First-principles data

* YMgPt (Pnma): DFT-r2SCAN total DOS at the Fermi energy calculated with SOC 0.50 per eV per atom, cohesive energy including spin-orbit coupling 4.65 eV atom⁻¹
* Ti₂RhPd (P4/mmm, No. 123): DFT-r2SCAN total magnetic moment per atom 0.00 μ_B/atom
* MgAg₆Sb (P4/mmm, No. 123): DFT-r2SCAN N_4d(EF) of Ag in states/(eV·Ag atom) 0.047, N_5s(EF) of Sb in states/(eV·Sb atom) 0.075, N_5p(EF) of Sb in states/(eV·Sb atom) 0.60
* Th₃Bi₄ (I4̄3d, No. 220): DFT-HSE06 calculated VBM–CBM gap 0.26 eV
* Ba₂Sc₂O₅ (C2/c, No. 15): r²SCAN shifted to the HSE06 gap long-wavelength index of refraction 1.89, high-frequency dielectric constant 3.57, optical constant n at 589 nm 1.93, long-wavelength refractive-index anisotropy 0.066, birefringence (λ = 589 nm) 0.068, Abbe value 35
* Li2CeCl6 (P-31c): r²SCAN+SOC VB spin splitting 0.00 meV, valence-band spin-splitting strength αv 0.00 eV Å, conduction band spin-splitting energy 0.00 meV, conduction-band spin-splitting constant α 0.00 eV Å
* Mg₃Rh₂Ga₄ (C2/m, No. 12): DFT-r2SCAN mean Bader atomic volume of magnesium 6.3 Å³, mean Bader atomic volume of rhodium 25.4 Å³, mean Bader atomic volume of gallium 19.4 Å³
* Ti₄V₄Mo₃ (C2/m, No. 12): DFT-r2SCAN single-crystal elastic constant C11 202 GPa, single-crystal elastic constant C12 135 GPa, single-crystal elastic constant C13 108 GPa, single-crystal elastic constant C22 211 GPa, single-crystal elastic constant C23 115 GPa, single-crystal elastic constant C33 216 GPa